Compound	System	Method	Remark	Potential energy V (zero for the slab at rest with the projectile far away) [eV]
amorphous SiO2 bearing F, in a rearranged configuration	one impact of a neutral 25 eV Kr atom, normal incidence, aimed 0.1 Å from the highest Si atom, on a line passing 0.89 Å from an F 0.8 Å above the top and 0.10 Å from an Si 0.4 Å below the top, slab at 0 K, at the moment of greatest force on the projectile	r2SCAN+rVV10 on r2SCAN geometries	not checked against measurements; one trajectory, not a mean; a learned potential made the glass	10.92